{"compound": "a-In-Ga-O (cation ratio In:Ga = 1:2)", "system": "O atom (bonded to 1 In and 2 Ga; 2.84 Å from the defect) at an O vacancy (charge +2; the missing O was bonded to 3 Ga; nearest metals Ga at 1.9 Å, Ga at 2.2 Å, Ga at 2.6 Å, In at 2.8 Å and Ga at 3.1 Å)", "method": "LAK on r2SCAN geometries", "remark": "such values missed their lab check; a learned potential made the glass; includes a lasting rearrangement of the glass; the sign means little, as η is near 1", "quadrupole coupling C_Q of ¹⁷O [MHz]": 4.84}